Task: estimate the r²SCAN+rVV10 result for YPSe3 [P21, #4].
Answer: mean atomic volume 26 Å^3/atom

Q: What does HSE give for Zr2TiO6 [I41/amd]?
A: The calculated VBM–CBM gap is 3.7 eV.

Task: estimate the r²SCAN result for HfSi6 [Cmcm, #63].
Answer: E_f -0.2 eV per atom

Q: What does r²SCAN give for BaGa2GeTe5 [I4/mmm, #139]?
A: The mean atomic volume is 33 Å^3/atom.

Q: What does r²SCAN+rVV10 give for ZnSiSb2 [I-42d, #122] (spin-paired calculation)?
A: The crystal density is 5.15 g/cm3 and the E_coh is 3.01 eV per atom.

Q: What does r²SCAN give for BaIn2 [Imma, #74]?
A: The crystal density is 6.23 g/cm3, the energy above the convex hull of competing phases is -74 meV/atom, the E_coh is 2.93 eV per atom and the N(EF) is 0.19 per eV per atom.

Q: What does HSE give for Ba2AsN3 [Cmcm, #63]?
A: The calculated VBM–CBM gap is 2.7 eV.

Q: What does r²SCAN give for a Mo4O5(001) slab [I41/amd, #141]?
A: The WF is 4.8 eV.